With ωB97X-D3(BJ), we obtain for the gas-phase conversion of RuCl4 to Ru(SiCl3)Cl3 via silylation by SiHCl3 with release of HCl a new Ru–Si bond length in the first product of 2.26 angstrom, a Mayer bond order of the new Ru-Si bond in the first product of 1.07, a Hirshfeld charge of Ru in the first product of 0.36 e, a r(H–Cl) for the bond formed in the second product of 1.28 angstrom and a Mayer bond order between the newly bonded H and Cl atoms in the second product of 0.99.